Calculated properties

Compound; System; Theory; Remark; E_seg vs. substitutional solute in bulk Ru (E_seg < 0: segregation favored) [eV]
zinc impurity at the (11-22)[1-100] symmetric tilt boundary in hexagonal close-packed ruthenium; Ru-site substitution at the site of greatest compression, GB area per solute 0.95 nm²; DFT (r2SCAN); this method missed its lab check; -0.18